{"formula": "monoclinic Mo₆Nb₅Ta", "sg": "#12", "case": "substitutional titanium on the niobium site (site 3 of 3), 1 of 10 replaced", "xc": "HSE06", "remark": "doubtful: it includes the strain energy of another functional's geometry", "substitution energy [eV]": 0.37}
{"formula": "rhombohedral GaCu₂PtSc₄", "sg": "#166", "case": "substitutional tungsten on the scandium site (14-fold site), 1 of 16 replaced", "xc": "MS-B86bl", "remark": "doubtful: it includes the strain energy of another functional's geometry", "substitution energy [eV]": 2.79}
{"formula": "orthorhombic Nb₈AsP₇", "sg": "#38", "case": "substitutional carbon on the phosphorus site (site 3 of 5), 1 of 14 replaced", "xc": "optPBE-vdW", "substitution energy [eV]": 2.29}
{"formula": "Ba2LaSbO6", "sg": "C2/m", "case": "Bi substituting for Sb, 1 in 4", "xc": "HSE06", "remark": "doubtful: it includes the strain energy of another functional's geometry", "substitution energy [eV]": 2.84}
{"formula": "rhombohedral Rh₃IrCa₂", "sg": "#166", "case": "substitutional platinum on the iridium site, 1 of 4 replaced", "xc": "HSE06", "remark": "doubtful: it includes the strain energy of another functional's geometry", "substitution energy [eV]": -0.98}
{"formula": "minium (red lead)", "case": "substitutional silver on the lead site (3-fold site), 1 of 12 replaced", "xc": "PBEsol", "substitution energy [eV]": 3.00}
{"formula": "hexagonal PdLaP", "sg": "#194", "case": "substitutional silver on the palladium site, 1 of 8 replaced", "xc": "r2SCAN+SOC", "substitution energy [eV]": 1.57}
{"formula": "orthorhombic Ga₁₂FeMn", "sg": "#38", "case": "substitutional zinc on the gallium site (next to 1 Fe and 10 Ga), 1 of 24 replaced", "xc": "AM05", "remark": "doubtful: it includes the strain energy of another functional's geometry", "substitution energy [eV]": -0.20}
{"formula": "rhombohedral CuK₅Sb₂", "sg": "#166", "case": "substitutional nickel on the copper site, 1 of 4 replaced", "xc": "SevenNet-0 (machine-learned potential)", "substitution energy [eV]": 0.75}
{"formula": "monoclinic Ni₄RuSi₁₀", "sg": "#12", "case": "substitutional palladium on the nickel site (site 2 of 2), 1 of 12 replaced", "xc": "SevenNet-0 (machine-learned potential)", "remark": "doubtful: the cells may differ in a second way, such as a distortion that only some of them made, so their differences needn't come from the stated change", "substitution energy [eV]": 0.21}
{"formula": "cristobalite-type germanium dioxide", "sg": "#92", "case": "substitutional selenium on the oxygen site, 1 of 16 replaced", "xc": "r²SCAN", "substitution energy [eV]": 2.88}
{"formula": "cubic Sn₇Ru₃", "sg": "#229", "case": "substitutional copper on the tin site (7-fold site), 1 of 28 replaced", "xc": "MACE-MPA-0 (machine-learned potential)", "substitution energy [eV]": 1.23}